Calculated properties

## Al3 Cu1 Pt1 (space group P3m1), +1% biaxial strain in the (0001) plane
GGA-PBE results
ε$_{⊥}$ (normal to the (0001) plane): -0.426 %

## Ir4Cd (space group R-3m), +1.5% biaxial strain in the (0001) plane
r²SCAN results
ε$_{⊥}$ (normal to the (0001) plane): -0.970 %

## SiNb2N3 (space group P-3m1), -3.6% biaxial strain in the (0001) plane
GGA-PBE results
ε$_{⊥}$ (normal to the (0001) plane): 1.703 %

## Hf2 Ni1 Pt1 Sn2 (space group R3m), -0.75% biaxial strain in the (0001) plane
GGA-PBEsol results
ε$_{⊥}$ (normal to the (0001) plane): 0.575 %

## InGa3AlSb5 (space group R3m), +1% biaxial strain in the (0001) plane
GGA-PBE results
ε$_{⊥}$ (normal to the (0001) plane): -0.461 %

## rhombohedral Sb (space group R-3m), +3.6% biaxial strain in the (0001) plane
GGA-PBE results
ε$_{⊥}$ (normal to the (0001) plane): -3.619 %

## ordered Cd$_{0.5}$Hg$_{0.5}$S$_{0.5}$Se$_{0.5}$ (space group P3m1), -1% biaxial strain in the (0001) plane
GGA-PBEsol results
ε$_{⊥}$ (normal to the (0001) plane): 0.907 %

## ordered W$_{0.5}$Mo$_{0.5}$SeTe (space group P3m1), -1% biaxial strain in the (0001) plane
PBE+D3(BJ) results
ε$_{⊥}$ (normal to the (0001) plane): 0.419 %